DFT results

LDA predicts that In2SeS (R3m) (-1.5% uniaxial strain along [0001]) has a frequency of the lowest Γ-point optical mode (negative values denote imaginary frequencies) of 43.46 cm^-1. PET-MAD-S 1.6 (machine-learned potential) gives Zr3GeO8 (No. 47) a frequency of the lowest Γ-point optical mode (negative values denote imaginary frequencies) of 61.47 cm^-1.